Calculated properties

Compound, Symmetry, Case, Theory, Remark, Result
Sn_2 cluster on uncovered β-Mo2N(001), -, "minimum-energy configuration found, non-reacted with the surface", RPBE, the same calculation in r2SCAN+rVV10 missed its lab check, "Eb/n relative to isolated adatoms (positive = attractive) -0.26 eV; single-atom removal energy, referenced to an isolated adatom on the surface -0.53 eV; Eb/n relative to isolated gas-phase atoms (positive = bound) 3.25 eV"
bare Ru(0001), -, "reaction HfCl4 → HfCl3* + Cl* at a full inhibitor layer of 3-hexyne (bound by hexyne → C6H9* + ½ H2; 3.2 per nm²), less one molecule per cell,, 1.57 nm² cell", rev-vdW-DF2//r²SCAN+rVV10, not checked against measurements, energy change of reaction from isolated reactants to adsorbed products -1.01 eV
aqueous Si–Ge cleavage reaction between OH⁻ and Si(OSiH3)2(GeH3)-GeH3 (a molecular model of SiGe with a native oxide overlayer), -, "explicit solvation by 3 further H2O, 1 mol dm⁻³ etchant, by an associative mechanism", PBE0-D3(BJ)/SMD//B3LYP-D4, this method missed its lab check; ωB97M-V's barriers for Ge and SiGe are far above those from measured etch rates, maximum Gibbs energy rise from the reactants or any minimum to a later transition state at 25 °C 41.7 kJ/mol; log10 of the Eyring rate constant per bond (s⁻¹) at 25 °C and 1 M etchant 5.5
pair of neutral Cl and Sb atoms in vacuum, -, "lowest electronic state found, relative to the separated-atom limit", scalar-relativistic PBE0, not checked against measurements, interaction energy at a separation of 0.25 Å 9071.2 eV; interaction energy at a separation of 0.3 Å 6058.7 eV; interaction energy at a separation of 0.35 Å 4120.4 eV; interaction energy at a separation of 0.4 Å 2892.1 eV; interaction energy at a separation of 0.45 Å 2099.8 eV; interaction energy at a separation of 0.5 Å 1569.1 eV
the transition state of the gas-phase ligand exchange MoOCl4 + SiH(CH3)3 → MoH(O)Cl3 + SiCl(CH3)3, -, singlet path, ωB97X-D3(BJ), -, interatomic distance R(Mo-Cl) of the cleaving bond 2.54 Å; Mo-Cl Mayer bond order (breaking bond) 0.64; interatomic distance R(Si-H) of the cleaving bond 1.69 Å; Si-H Mayer bond order (breaking bond) 0.33; forming Mo–H bond length 1.76 Å; Mayer bond order of the forming Mo-H bond 0.53
IGZO (InGaZnO4), P2/m, "lithium–vacancy defect pair (LiZn–VO), ordered cation arrangement, at the O site with 3 In and 1 Zn nearest neighbours, mean distance 2.12 Å, net magnetization 0 μB in charge state +1 and 1 μB in charge state 0, metastable structure in charge state +1", HSE, "one charge is never the lowest (negative U); such barriers missed their lab check, and real ones can be far lower", "classical hole-capture energy barrier from the crossing of the configuration-coordinate curves, initial charge 0 0.93 eV"
rupture of the Si–N linkage of Si(OH)3–NH2 (a molecular model of silicon nitride) on reaction with the F⁻ ion in water, -, "1 further explicit water, etchant at 1 mol/L, associative path", LC-ωPBE-D3(BJ)/SMD//B3LYP-D4, "this method missed its lab check; with so few waters the separated reactants lie too high, so the etchant seems too reactive", Gibbs free energy of the fourth transition state (Si-N bond cleavage) relative to the separated reactants at 25 °C 10.7 kJ/mol; ΔG of the product complex vs. separated reactants (25 °C) -32.8 kJ/mol
bare TiN(100), -, "O atom (bonded to C, and to Ti of the surface; O-C 1.17 Å, O-surface Ti 2.45 Å; one of 3 alike) of intact adsorbed W(CO)6, coverage 0.86 per nm²", PBEsol ΔSCF on r²SCAN+rVV10 geometries, "its lab check passed, but had no case like this", Fermi-referenced O 1s XPS binding energy calibrated to a single measured peak 533.28 eV